{"formula": "pristine Cu(111)", "case": "ordered monolayer of the thiol C6HF5S (R-SH → RS* + ½ H2, R = pentafluorophenyl), 2-molecule cell, 3.64 molecules/nm²", "xc": "BEEF-vdW on rev-vdW-DF2 geometries", "remark": "this kind of calculation missed its lab check; without the metal adatoms that real thiolates bind; such changes were mostly too negative", "work function change upon coating [eV]": 0.43}
{"formula": "bcc Mo(110) / 4 atomic planes of bcc Ta(110) / hcp Ru(0001) junction", "case": "layers named in order from the bottom, domain matching 5:5:6 in surface cells, strain within 2.6%, close-packed rows offset in azimuth by 0° then 19° relative to the preceding layer", "xc": "r2SCAN", "remark": "an idealized interface", "bottom Mo net Bader charge per unit interface area [e/nm²]": -2.3, "Q_Bader/A of the Ta [e/nm²]": 7.2, "σ_Bader(Ru, top) [e/nm²]": -4.9}
{"formula": "the reaction CH2NH* → CH2N* + H* on N/Ti-terminated TiN(100)", "xc": "harmonic transition-state theory on RPBE//rev-vdW-DF2", "lg(k_fwd/s⁻¹) at 200 °C": 2.6, "lg(k_fwd/s⁻¹) at 300 °C": 4.4, "lg(k_fwd/s⁻¹) at 400 °C": 5.7, "log10 of the site-normalized backward rate constant in s⁻¹ at unit coverages, 300 °C": 7.7, "log₁₀ of the surface reaction probability per collision from the gas phase at 300 °C": -8.3}
{"formula": "gas-phase dissociative ionization e⁻ + InMe2(Me-amd) → InMe(Me-amd)⁺ + CH3 + 2 e⁻", "case": "Me-amd: N,N'-dimethylacetamidinato", "xc": "B2GP-PLYP-D3(BJ)//ωB97X-D3(BJ)", "remark": "not checked against measurements", "reaction threshold energy from thermochemistry at 0 K [eV]": 8.09}
{"formula": "OH-terminated α-cristobalite SiO2(101) bearing 4.9 single Si–OH groups per square nanometer", "case": "Cl atom (in Cl2HHfSe; bonded to Hf; one of 2 alike) of the adsorbed product of the step O-HfCl3* + H2Se → O-HfCl2(SeH)* + HCl (earlier: HfCl4 binds at O-H and loses Cl as HCl), at a coverage of 0.61/nm²", "xc": "r2SCAN ΔSCF on r2SCAN+rVV10 geometries", "remark": "not checked against measurements; the product may have lower forms", "Cl 2p3/2 CLS vs. Hf-bonded Cl in gas-phase HfCl4 [eV]": -1.51, "initial-state contribution to the Cl 2p3/2 core-level shift relative to Cl bonded to Hf in gas-phase HfCl4 [eV]": -0.84, "screening term in ΔEB(Cl 2p3/2) relative to Hf-bound Cl in HfCl4(g) [eV]": -0.67}
{"formula": "HF2⁻-induced rupture of the Si–Si bond in the model silicon cluster SiH3-SiH3 in water", "case": "3 additional explicit water molecules, 1 M etchant, associative mechanism", "xc": "PBE0-D3(BJ)/SMD//B3LYP-D4", "remark": "this method missed its lab check; the change with temperature is unreliable", "per-bond log10 TST rate (rate in s⁻¹) for 1 M etchant at T = 80 °C": -3.2}
{"formula": "gaseous GeMe3(SiCl3)", "case": "name: trimethyl(trichlorosilyl)germane", "xc": "B2GP-PLYP-D3(BJ)//ωB97X-D3(BJ)", "remark": "not checked against measurements", "VIE [eV]": 9.58, "ionization energy (adiabatic) [eV]": 8.75, "EA_adiab [eV]": 0.45, "vertical detachment energy of the anion [eV]": 2.59}
{"formula": "Langmuir–Hinshelwood step cyclo[CCHCH(O)CHCHCH](a) + O(a) → cyclo[CCCH(O)CHCHCH](a) + OH(a) over Mo(110)", "xc": "rev-vdW-DF2", "dTS(C-H), breaking bond [Å]": 1.58, "length of the forming H-O bond in the transition state [Å]": 1.17, "transition-state imaginary-mode wavenumber with immobile slab atoms, sign dropped [1/cm]": 1189, "Q_ads^TS (Bader, net) [e]": -2.61, "ΔE_ZPE‡ for the forward reaction [eV]": -0.14}